Simulation summary

Within r2SCAN + T-matrix and Boltzmann transport, an As substitutional in carbon (C) [Fd-3m, no. 227] (q = +1, defect density 1×10²⁰ cm⁻³, without phonon-carrier scattering) (remark: this method missed its lab check on dopants that give free carriers) is found to have a lattice thermal conductivity at room temperature with defect scattering from the mass difference only of 598 W/mK and a κL (300 K, defect IFC perturbation only) of 1300 W/mK.

Within PBEsol (partly with r2SCAN force constants) + T-matrix and Boltzmann transport, a substitutional N impurity at the O site in β-gallium oxide (three-coordinate oxygen site bonded to two tetrahedral gallium atoms, defect charge -1, 1 × 10²⁰ defects per cm³, scattering by free carriers excluded, lattice constants a > c > b) (remark: the same calculation in r2SCAN missed its lab check on dopants that give free carriers; the defect's scattering is probably a little low) is found to have a lattice contribution to the thermal conductivity parallel to a at room temperature of 12.4 W/mK, a b-axis lattice thermal conductivity κ_lat at room temperature of 20.6 W/mK and a κph (⊥ ab, T = 300 K) of 16.2 W/mK.

Within r2SCAN + T-matrix and Boltzmann transport, a substitutional Ge impurity at the In site in indium phosphide (InP) (q = +1, defect density 1×10²⁰ cm⁻³, without phonon-carrier scattering) (remark: this method missed its lab check on dopants that give free carriers; the defect's scattering is probably a little low) is found to have a κL (300 K, defect IFC perturbation only) of 42.5 W/mK.

indium nitride (InN) was studied in HSE06 (partly with r2SCAN force constants) + Boltzmann transport (3- and 4-phonon and isotope scattering) (remark: only informally compared with measurements), where its lattice thermal conductivity perpendicular to the c axis at room temperature equals 130 W/mK and its κL ∥ c at room temperature equals 137 W/mK. Experiment gives it a thermal conductivity of 1.2 W/(cm K).

Within HSE06 (partly with r2SCAN force constants) + T-matrix and Boltzmann transport, a substitutional Mg impurity at the Be site in wurtzite beryllium oxide (isotropic average, with 1e20 neutral defects per cm³) (remark: the same calculation in r2SCAN missed its lab check) is found to have a κL (300 K, boundary MFP 20 nm) of 46.9 W/mK, a κL (300 K, boundary MFP 100 nm) of 105 W/mK and a κL (300 K, boundary MFP 1000 nm) of 168 W/mK.

Within PBEsol (partly with r2SCAN force constants) + T-matrix and Boltzmann transport, a substitutional Hf impurity at the In site in bixbyite indium oxide [Ia-3, no. 206] (indium site of C2 point symmetry, charge q = +1, scattering from mobile carriers omitted, [defect] = 1 × 10²⁶ m⁻³) (remark: the same calculation in r2SCAN missed its lab check on dopants that give free carriers; the defect's scattering is probably a little low) is found to have a κL (300 K, defect IFC perturbation only) of 12.5 W/mK.

A substitutional Mn impurity at the Al site in alpha-alumina [R-3c, no. 167] (1 × 10^20 defects per cm^3, each with charge -1 and 5 unpaired electrons, no scattering by free carriers, mean over crystal directions) was studied in r2SCAN + T-matrix and Boltzmann transport (remark: this method missed its lab check on dopants that give free carriers; the defect's scattering is probably a little low; leaves out scattering by the defect's spin or reorientation), where its κL (300 K, defect IFC perturbation only) equals 35.4 W/mK.

Within PBEsol (partly with r2SCAN force constants) + T-matrix and Boltzmann transport, a substitutional Ni impurity at the Si site in zinc blende GeSi [F-43m, no. 216] (ordered host, 1×10²⁰ defects per cm³ in charge state 0) (remark: the same calculation in r2SCAN missed its lab check; rough, as its electronic state depends on the k-points; the real, disordered material conducts heat much less well; the force constants are rough; sensitive to a small gap between the defect's levels) is found to have a lattice thermal conductivity at room temperature with defect scattering from the mass difference only of 91.1 W/mK and a κL (300 K, defect IFC perturbation only) of 23.8 W/mK.

A substitutional P impurity at the Hf site in monoclinic hafnium oxide [P2_1/c, no. 14] (charge -1, P relaxed off the site, no free-carrier scattering, 1e20 defects/cm³, axes a < b < c) was studied in HSE06 (partly with r2SCAN force constants) + T-matrix and Boltzmann transport (remark: the same calculation in r2SCAN missed its lab check on dopants that give free carriers; the defect's scattering is probably a little low; the host's anharmonic force constants fit less well than usual), where its lattice contribution to the thermal conductivity parallel to a at room temperature equals 11.2 W/mK, its b-axis lattice thermal conductivity κ_lat at room temperature equals 11.9 W/mK and its κph (⊥ ab, T = 300 K) equals 9.65 W/mK.

A Se substitutional in germanium (Ge) (charge state +1, 1 unpaired electron, free-carrier scattering neglected) was studied in r2SCAN + T-matrix and Boltzmann transport (remark: this method missed its lab check on dopants that give free carriers; leaves out scattering by the defect's spin or reorientation; sensitive to a small gap between the defect's levels), where its lattice thermal conductivity κL (300 K, 1e17 defects/cm³) equals 60.3 W/mK, its κL at room temperature with 1 × 10¹⁸ defects/cm³ equals 59.7 W/mK, its 300 K lattice thermal conductivity at a defect density of 1E19 cm-3 equals 55.0 W/mK, its lattice contribution to the thermal conductivity at room temperature with 1 × 10²⁰ defects per cm³ equals 36.7 W/mK and its lattice thermal conductivity at room temperature for a defect concentration of 1 × 10²¹ cm⁻³ equals 14.2 W/mK.

Within PBEsol (partly with r2SCAN force constants) + T-matrix and Boltzmann transport, Sr on Si's site in 3C-SiC [F-43m] (charge +2, 2 unpaired electrons, no free-carrier scattering) (remark: the same calculation in r2SCAN missed its lab check on dopants that give free carriers; the defect's scattering is probably a little low; leaves out scattering by the defect's spin or reorientation; may not be converged in the phonon mesh; rough, as it's largely extrapolated to long waves; from a small supercell, whose images affect the defect strongly) is found to have a lattice thermal conductivity at room temperature for a defect concentration of 1 × 10²¹ cm⁻³ of 27.2 W/mK.

Ir on Al's site in wurtzite AlN [P63mc] (charge +2, no free-carrier scattering, averaged over directions) was studied in HSE06 (partly with r2SCAN force constants) + T-matrix and Boltzmann transport (remark: the same calculation in r2SCAN missed its lab check on dopants that give free carriers; the defect's scattering is probably a little low; from a small supercell, whose images affect the defect strongly), where its lattice thermal conductivity κL (300 K, 1e17 defects/cm³) equals 336 W/mK, its κL at room temperature with 1 × 10¹⁸ defects/cm³ equals 312 W/mK, its 300 K lattice thermal conductivity at a defect density of 1E19 cm-3 equals 232 W/mK, its lattice contribution to the thermal conductivity at room temperature with 1 × 10²⁰ defects per cm³ equals 97.6 W/mK and its lattice thermal conductivity at room temperature for a defect concentration of 1 × 10²¹ cm⁻³ equals 23.3 W/mK.